First-principles data

1. TaCu (No. 166): PBE formation energy 0.26 eV/atom
2. CdZnS2 (R3m), (11-20) surface, 3.9 Å film: HSE06 ionization energy 6.68 eV
3. low cristobalite (silicon dioxide), (001) surface, 8.9-Å-thick slab: PW91 electron affinity 4.68 eV; vs measured: SiO2 (amorphous): electron affinity = 0.9 eV (300 K, approximate)
4. GaAlN2 (R3m), (11-20) surface, 4.7 Å film: PBE surface energy 2.04 J/m2
5. YSc2N3 (No. 164), neutral H at an interstitial site (H_i), 36-atom simulation cell: PBEsol largest shift of a host atom 0.143 Å
6. hcp aluminium (10-11) surface (No. 194), 10.9-Å-thick slab: PBEsol surface energy 1.01 J/m2; vs measured: Al (fcc, Fm-3m): mean surface energy = 1.14 J/m²
7. AgCuIn4 (100) surface (No. 97), 10.3-Å-thick slab: vdW-DF-cx density of states within about 0.2 eV of the Fermi level 0.490 states/eV per atom
8. Al7Te10 (No. 155): PBEsol0 calculated widest gap near the Fermi level 2.935 eV, calculated gap between filled and empty levels 2.935 eV